DFT results

According to HSE06@PBE, MgHf2O5 (Cmcm, orthorhombic) (P = 5 GPa) has a theoretical VBM–CBM gap of 6.6 eV. According to GGA-PBEsol, NiAu (C2/m) (-1% biaxial strain in the (100) plane) has a theoretical VBM–CBM gap of 0.0 eV. At the PBE+D3(BJ) level, Ag3Cu3Sn2 (Pm, monoclinic) (+2% [001] uniaxial strain, lateral dimensions fixed) shows a theoretical VBM–CBM gap of 0.0 eV. At the WC level, PbSn4Te5 (I4/mmm, tetragonal) (remark: doubtful: the gap is so narrow that the bands may be crossed or inverted) shows a theoretical VBM–CBM gap of 0.1 eV. At the MS2 level, ZrNb2RuSi4 (Pm) shows a theoretical VBM–CBM gap of 0.0 eV. According to PBE0@PBE, WMo3SeTe7 (P3m1, trigonal) ((0001) biaxial strain, ε_∥ = +1.5%, ε_⊥ = 0) has a theoretical VBM–CBM gap of 1.5 eV. According to GGA-PBEsol, Sn3Ge3Se3TeS2 (Amm2, orthorhombic) (P = 1.5 GPa) has a theoretical VBM–CBM gap of 0.0 eV. At the GGA-PBE level, TaNbN2 (C2, monoclinic) shows a theoretical VBM–CBM gap of 0.5 eV.